## Ni₂PdHfGe₂ (space group P4mm), +1% biaxial strain in the (001) plane
r2SCAN results
remark: doubtful
intraband plasma energy for polarisation parallel to the c axis: 2.894 eV

## Pt₃Hf₂Sc (space group P4/mmm)
r2SCAN results
remark: doubtful
intraband plasma energy for polarisation parallel to the c axis: 4.532 eV

## TaV₄ (space group R3̄m)
r2SCAN results
remark: doubtful
intraband plasma energy for polarisation parallel to the c axis: 6.070 eV

## Ti2CAs (space group R-3m)
r2SCAN results
remark: doubtful
intraband plasma energy for polarisation parallel to the c axis: 1.594 eV
ρλ along the c-axis: 72.20 10⁻¹⁶ Ω m²